We ran RPBE-D3//r2SCAN+rVV10 on N atom adsorbed on the amorphous SiO2 surface at 4.1 OH/nm² (surface coverage 0.69 /nm²) (remark: the same calculation in r2SCAN+rVV10 missed its lab check; one small patch, and a learned potential made the glass; the surface is metastable, as it has a lower form; a bond of the surface opens) and found that its energy of adsorption, negative when adsorption is favorable is -1.44 eV and its binding energy relative to ½ N2 (negative = more stable than ½ N2) is 3.62 eV.
We ran rev-vdW-DF2//r2SCAN+rVV10 on HCHO adsorbed on Si(100)-(2×1), with one Cl on each dimer atom (coverage 0.85 per nm², intact) (remark: not checked against measurements; at best metastable, as a reacted form is lower in r2SCAN+rVV10) and found that its energy of adsorption, negative when adsorption is favorable is -0.14 eV.